Computed values

Compound; Space group; Case; Functional; Remark; Result
Ag2HgS4Si; Pmn2_1, orthorhombic; -; r²SCAN+D3(BJ); doubtful: it includes the strain energy of another functional's geometry; formation energy -0.46 eV per atom
Au2CuSbSe4; I-42m, tetragonal; -; DFT (PBEsol); -; density of states within about 0.2 eV of the Fermi level 0.467 states/eV per atom
CaCuTeF; P4/nmm; -0.75% biaxial strain in the (001) plane; PBEsol+SOC; -; volume 18.1 Å³ per atom
Ag4CuPd; C2/m, monoclinic; -; r2SCAN meta-GGA; -; lowest optical phonon at the zone centre (negative if imaginary) 66.08 cm⁻¹
CsFH2Sr; P4/mmm, tetragonal; +3% (001) biaxial strain, out-of-plane dimension fixed; r2SCAN meta-GGA; -; "energy relative to the unstrained cell 6.311 meV/atom; mean in-plane stress, positive in tension 1.397 GPa"
Ca6S8Zr; Fm-3m, cubic; -; r2SCAN meta-GGA; -; hole mass (harmonic mean over directions) 0.683 m_e
Ti4V; I4/m, tetragonal; -; DFT (PBEsol); without LO-TO splitting; highest zone-center phonon 224 cm⁻¹
Li2O3Te; P321, trigonal; -; r2SCAN meta-GGA; without LO-TO splitting; highest zone-center phonon 759 cm⁻¹